Computed values

- Ru<sub>2</sub>TaTi<sub>3</sub> (space group No. 123), (110) facet, 4.3 Å slab: GGA-PBEsol surface energy 2.45 J/m²
- Sn<sub>2</sub>Si<sub>5</sub> (space group No. 12), neutral vacant tin site (Va<sub>Sn</sub>) (next to 3 Si and 1 Sn), 42-atom simulation cell: HSE calculated energy gap between occupied and unoccupied states 0.000 eV
- Mg2GeSiO6 (space group P21/c): HSE minimum nearest-neighbour distance 1.782 Å
- AlPtFeHf (space group No. 216), (110) facet, 10.9 Å slab: r²SCAN WF 4.47 eV
- Ga<sub>11</sub>Ti<sub>5</sub> (space group No. 99), molybdenum-on-titanium substitution (Mo<sub>Ti</sub>) (site 1 of 5), x_Mo = 10%: r²SCAN DOS within ~0.4 eV of E<sub>F</sub> 0.400 states/eV per atom
- Pt5Al (space group Cmmm), Au substituting for Pt (site 1 of 3), 1 in 30: r²SCAN lattice parameter a 3.897 Å, lattice parameter b 11.74 Å, c 3.932 Å, mean dopant-site bond length (CN = 12) 2.765 Å, ΔV<sub>atom</sub>/V<sub>atom</sub> 0.399 %
- SnZnCa, film, in (001) orientation,, about 8 Å thick, orientation given in the ordered crystal's axes, with lanthanum in place of the outermost calcium: WC WF 2.44 eV
- AlZn<sub>2</sub>CaSi (space group No. 119): HSE DOS within ~0.4 eV of E<sub>F</sub> 0.182 states/eV per atom
- AlCu<sub>7</sub> (space group No. 225), gallium-on-aluminum substitution (Ga<sub>Al</sub>), 1-in-4 replacement: BEEF-vdW substitution energy 0.30 eV
- KGeO<sub>6</sub>I (space group No. 149), (11-20) facet, 5.0 Å slab: HSE ionisation energy 7.15 eV
- CoRh<sub>5</sub> (space group No. 164), (10-10) facet, 9.2 Å slab: AM05 magnetic moment per atom 0.35 μ_B/atom
- Ti2Ni2GeSi (space group Pmc21), (010) surface, 21.1 Å film: HSE DOS within ~0.2 eV of E<sub>F</sub> 0.226 states/eV per atom
- Mo2SnSe6 (space group Cm), neutral Sn-on-Mo antisite (site 2 of 2), 27-atom cell: r²SCAN (remark: doubtful: the cells may differ in a second way, such as a distortion that only some of them made, so their differences needn't come from the stated change) DOS within ~0.4 eV of E<sub>F</sub> 0.241 states/eV per atom
- Rb<sub>3</sub>OI (space group No. 194), (11-20) facet, 7.7 Å slab: HSE calculated band gap 1.93 eV
- Al<sub>4</sub>Ni<sub>2</sub>PtCo (space group No. 139): HSE DOS within ~0.4 eV of E<sub>F</sub> 0.186 states/eV per atom, near-E<sub>F</sub> spin polarization 16.92 %, maximum site-projected spin moment 1.604 μB
- AlIn<sub>3</sub>As<sub>2</sub>Sb<sub>2</sub> (space group No. 42), neutral vacant arsenic site (Va<sub>As</sub>), 32-atom simulation cell: r²SCAN calculated energy gap between occupied and unoccupied states 0.000 eV